Computed values

1. Ir(001) on a Ti-terminated orthorhombic perovskite-type CaTiO3(010) substrate: r²SCAN+rVV10 vertical distance across the interface 1.87 Å
2. Sn(100) on a wolframite-type MgWO4(010) substrate: r²SCAN+rVV10 with HSE06 band edges ΦBn 0.84 eV